According to PBE0-D3(BJ)//ωB97X-D3(BJ), the gas-phase dissociative electron attachment e⁻ + SiMe(NH2) → SiMe + NH2⁻ (remark: not checked against measurements) has a thermochemical threshold energy at 0 K of 3.85 eV.